DFT results

Compound; System; Theory; Remark; Result
clean Al(111) surface after uptake of 10.9 Cl atoms/nm²; 0.83 nm² cell; r2SCAN+rVV10; a rebuilt layer, which a real surface needn't reach; "pre-modification mean Bader charge, lifted surface Al bonded to 4 added Cl 0.01 e; mean Bader charge of lifted surface Al bonded to 4 Cl from the added atoms, after modification 2.47 e"
initially bare InP(110), after adsorbing 0.7 HF per nm²; 1.47 nm² cell; r2SCAN+rVV10; -; "Q_Bader (mean, before modification) of surface In that ends up bonded to 1 added F 0.87 e; mean net atomic charge (Bader) after modification, surface In with 1 added F neighbours 1.25 e; pre-modification average In–P back-bond distance (bonds that remain unbroken) at surface In sites that bind 1 added F 2.512 Å; avg. In-P back bond length, modified surface, intact bonds, surface In with 1 added F 2.566 Å"
rearranged, initially bare monoclinic HfO2(001) surface at an adsorbed HBr coverage of 5.7 nm⁻²; 1.05 nm² cell; r2SCAN+rVV10; a rebuilt layer, which a real surface needn't reach; "Q_Bader (mean, before modification) of surface O that ends up bonded to 1 added H -1.29 e; mean net atomic charge (Bader) after modification, surface O with 1 added H neighbours -1.31 e; pre-modification average O–Hf back-bond distance (bonds that remain unbroken) at surface O sites that bind 1 added H 1.993 Å; avg. O-Hf back bond length, modified surface, intact bonds, surface O with 1 added H 2.116 Å"
silicon (111), monolayer hydrogen-terminated (one H per top Si atom), after 5.2 H per nm² are replaced by iodine; 1.15 nm² cell; r2SCAN+rVV10; -; "Q_Bader (mean, before modification) of surface Si that ends up bonded to 1 added I 0.67 e; mean net atomic charge (Bader) after modification, surface Si with 1 added I neighbours 0.40 e; initial mean bond distance to back-bonded Si neighbours, intact bonds, for surface Si that takes up 1 added I 2.346 Å; avg. Si-Si back bond length, modified surface, intact bonds, surface Si with 1 added I 2.348 Å"
Si0.5Ge0.5(100)-(2×1) bearing one H on each dimer atom, following adsorption of 3.3 HCl per square nanometre; 1.23 nm² cell; r2SCAN+rVV10; "a rebuilt layer, which a real surface needn't reach; one random arrangement of the alloy"; "pre-modification mean Bader charge, lifted surface Si bonded to 3 added Cl 0.86 e; mean Bader charge of lifted surface Si bonded to 3 Cl from the added atoms, after modification 2.24 e; avg. Si–Ge backbond length, pre-modification (only bonds left intact, raised surface Si with 3 added Cl attached) 2.444 Å; average length of the intact Si–Ge back bonds after surface modification (lifted surface Si bonded to 3 added Cl) 2.378 Å"
hydroxylated anatase TiO2 (001) surface, terminal OH density 4.7 nm⁻², following replacement of 3.1 OH nm⁻² by F; 1.28 nm² cell; r2SCAN+rVV10; a rebuilt layer, which a real surface needn't reach; "Q_Bader (mean, before modification) of surface Ti that ends up bonded to 1 added F 2.31 e; mean net atomic charge (Bader) after modification, surface Ti with 1 added F neighbours 2.35 e; pre-modification average Ti–O back-bond distance (bonds that remain unbroken) at surface Ti sites that bind 1 added F 1.944 Å; avg. Ti-O back bond length, modified surface, intact bonds, surface Ti with 1 added F 1.945 Å"
bare buckled-dimer Ge(100), p(2×2) cell, following fluorine adsorption to 4.7 × 10¹⁴ cm⁻²; 1.28 nm² cell; r2SCAN+rVV10; -; "Q_Bader (mean, before modification) of surface Ge that ends up bonded to 1 added F 0.07 e; mean net atomic charge (Bader) after modification, surface Ge with 1 added F neighbours 0.70 e; initial mean bond distance to back-bonded Ge neighbours, intact bonds, for surface Ge that takes up 1 added F 2.500 Å; avg. Ge-Ge back bond length, modified surface, intact bonds, surface Ge with 1 added F 2.473 Å"
a rearranged form of amorphous InGaZnO4 with OH, after replacing 6.9 OH per nm² by Cl; 1.16 nm² cell; r2SCAN+rVV10; "a rebuilt layer, which a real surface needn't reach; one patch of a glass that a learned potential made"; "Q_Bader (mean, before modification) of surface In that ends up bonded to 3 added Cl 1.98 e; mean net atomic charge (Bader) after modification, surface In with 3 added Cl neighbours 1.84 e; pre-modification average In–O back-bond distance (bonds that remain unbroken) at surface In sites that bind 3 added Cl 2.211 Å; avg. In-O back bond length, modified surface, intact bonds, surface In with 3 added Cl 2.198 Å"